| Crystal | Space group | Functional | Remark | Result |
|---|---|---|---|---|
| V(111)/t-ZrO$_{2}$(101) interface | - | r²SCAN+rVV10 | this method failed a lab check: work of separation | interface separation energy 2.43 J/m^2 |
| F-43m ZnS(110) on P-4m2 Si3Ge(112) [diamond structure (110)] | - | r²SCAN+rVV10 with HSE06 band edges | - | valence band step from Si$_{3}$Ge to ZnS -1.89 eV; conduction band step from Si$_{3}$Ge to ZnS 0.692 eV |
| rhombohedral titanium niobium carbide TiNbC$_{2}$ | R-3m | r2SCAN | the crystal is unstable | reaction exothermicity with solid nickel 0.08 eV per Ni atom |
| Sb$_{2}$S$_{3}$(100)/CuGaSe$_{2}$(110) interface | - | r²SCAN+rVV10 | - | interface separation energy 0.282 J/m^2; shortest distance across the interface 2.29 Å; interface dipole -0.720 eV |
| Mg(0001)/Ti$_{2}$AlN(0001) interface | - | r²SCAN+rVV10 | - | interface separation energy 2.66 J/m^2; shortest distance across the interface 2.77 Å; Φ(Mg) − Φ(Ti$_{2}$AlN) -1.03 eV |
| Rh$_{2}$P(100)/Bi$_{2}$OS$_{2}$(001) interface | - | r²SCAN+rVV10 | this method failed a lab check: work of separation | interface separation energy 2.36 J/m^2 |
| vertical MoTe$_{2}$/MgPSe$_{3}$ heterostructure of monolayers | - | r²SCAN+rVV10 with HSE06 band edges | this method failed a lab check: barrier for holes | valence band step from MoTe$_{2}$ to MgPSe$_{3}$ -1.54 eV |
| NaScO$_{2}$(10-14) contacted by SrMg(100) | - | r²SCAN+rVV10 with HSE06 band edges | this method failed a lab check: a barrier's change between two metals on one substrate | Schottky barrier Φ$_{n}$ 1.26 eV; Schottky barrier Φ$_{p}$ 4.53 eV |
| PtF$_{4}$(100)/AlP(110) heterointerface | - | r²SCAN+rVV10 with HSE06 band edges | - | valence band step from AlP to PtF$_{4}$ -1.13 eV; conduction band step from AlP to PtF$_{4}$ -0.0909 eV |
| rhombohedral MoS$_{2}$(0001)/WSe$_{2}$(0001) interface | - | r²SCAN+rVV10 | - | interface separation energy 0.354 J/m^2; shortest distance across the interface 3.63 Å; interface dipole 0.265 eV |
| Pnma Ni2Si(100) on I-42m Cu2HgSiTe4(110) | - | r²SCAN+rVV10 with HSE06 band edges | this method failed a lab check: a barrier's change between two metals on one substrate | Schottky barrier Φ$_{n}$ 0.432 eV; Schottky barrier Φ$_{p}$ 0.262 eV |
| BaSe$_{3}$(001)/Cu$_{2}$ZnSnS$_{4}$(001) interface | - | r²SCAN+rVV10 | - | shortest distance across the interface 2.31 Å |
| Mo$_{3}$Al$_{2}$C(100)/Ta(100) interface, fit 2 | - | r²SCAN+rVV10 | - | interface separation energy 5.34 J/m^2; shortest distance across the interface 2.27 Å; Φ(Mo$_{3}$Al$_{2}$C) − Φ(Ta) 0.493 eV |
| Al(111)/CuInTe$_{2}$(110) interface | - | r²SCAN+rVV10 | - | shortest distance across the interface 2.47 Å; interface dipole -0.349 eV |
| PbZrO$_{3}$(001)/InGaAs$_{2}$(001) [zincblende (100)] heterointerface | - | r²SCAN+rVV10 with HSE06 band edges | - | valence band step from InGaAs$_{2}$ to PbZrO$_{3}$ -1.85 eV; conduction band step from InGaAs$_{2}$ to PbZrO$_{3}$ 1.12 eV |
| ZrSi$_{2}$(001)/Pd$_{2}$Ge(11-21) interface | - | r²SCAN+rVV10 | - | interface separation energy 2.72 J/m^2; shortest distance across the interface 2.35 Å; Φ(ZrSi$_{2}$) − Φ(Pd$_{2}$Ge) -0.530 eV |
| InP(110)/LiZnN(110) interface | - | r²SCAN+rVV10 | - | interface separation energy 1.00 J/m^2; shortest distance across the interface 1.75 Å; interface dipole 1.40 eV |
| GaP(110)/LaTaO$_{4}$(100) heterointerface | - | r²SCAN+rVV10 with HSE06 band edges | - | valence band step from LaTaO$_{4}$ to GaP 3.22 eV; conduction band step from LaTaO$_{4}$ to GaP 0.431 eV |
| PtCoO$_{2}$(0001)/SrSiO$_{3}$(10-1) interface | - | r²SCAN+rVV10 | this method failed a lab check: work of separation | interface separation energy 1.26 J/m^2 |
| monolayer α-In$_{2}$Se$_{3}$ (tetrahedral In down) supported on ZrSiSe | - | r²SCAN+rVV10 | - | work of separation without relaxation 0.283 J/m^2; monolayer–substrate separation 3.29 Å; contact work function 4.86 eV; vacuum-level shift ΔE$_{vac}$ upon sheet adsorption 1.33 eV |
| SnF$_{4}$(001)/LaSeF(10-10) interface | - | r²SCAN+rVV10 | - | interface separation energy 0.589 J/m^2; shortest distance across the interface 2.58 Å; interface dipole 1.81 eV |
| vertical arsenene/PbI$_{2}$ heterostructure of monolayers | - | r²SCAN+rVV10 with HSE06 band edges | - | conduction band step from PbI$_{2}$ to arsenene 0.682 eV |
| Ag(111)/PbTi$_{3}$O$_{7}$(001) interface | - | r²SCAN+rVV10 | this method failed a lab check: work of separation | interface separation energy 0.724 J/m^2 |
| ZnO$_{2}$H$_{2}$(010)/HfS$_{2}$(0001) interface | - | r²SCAN+rVV10 | - | interface separation energy 0.308 J/m^2; shortest distance across the interface 2.63 Å; interface dipole 0.735 eV |